{"formula": "Zr3PtS4Te4", "sg": "Pm", "case": "neutral S monovacancy (V_S) (site 3 of 4), supercell size: 24 atoms", "xc": "rVV10", "N(E) within ~0.4 eV of EF [states/eV per atom]": 0.385}
{"formula": "ordered MoS1.5Se0.5", "sg": "P3m1", "case": "neutral antisite S on the Mo sublattice (S_Mo) (next to 6 S), pure-element reservoirs, 24-atom supercell", "xc": "PBE+D3(BJ)", "energy of formation [eV]": 6.20}
{"formula": "ordered Sb2Se1.5Te1.5", "sg": "C2/m", "case": "isolated sheet, number of layers: 1", "xc": "rev-vdW-DF2", "E_form [eV atom⁻¹]": -0.13}
{"formula": "LaAuAl3", "sg": "I4mm", "case": "(100) surface plane, slab thickness = 4.4 Å", "xc": "PBE", "surface formation energy [J m-2]": 1.19}
{"formula": "KAgO2", "sg": "Cmcm", "case": "Sr substituting for K (Sr_K), 12.5% Sr substitution", "xc": "PBEsol", "remark": "doubtful: the moment doesn't fit the electron count, so bands are partly filled on this k-mesh", "M_tot per cell [μ_B]": 0.508, "max. atomic spin moment ms [μ_B]": 0.098}
{"formula": "TaTi5C4Si2", "sg": "P3m1", "xc": "PET-OMAD-S (machine-learned potential)", "shear modulus (VRH average) [GPa]": 128.1, "modulus of elasticity (Hill average) [GPa]": 313.4, "c11 [GPa]": 328.3, "c12 [GPa]": 102.7, "c13 [GPa]": 125.6, "c33 [GPa]": 334.9}
{"formula": "iron diantimonide", "sg": "Pnnm", "case": "(001) surface plane, slab thickness = 7.8 Å", "xc": "MACE-MPA-0 (machine-learned potential)", "surface formation energy [J m-2]": 0.94}
{"formula": "InGaMgO4", "sg": "R3m", "case": "Cd substituting for In (Cd_In), 1 in every 4 substituted", "xc": "PBEsol", "ΔE_sub [eV]": 2.96}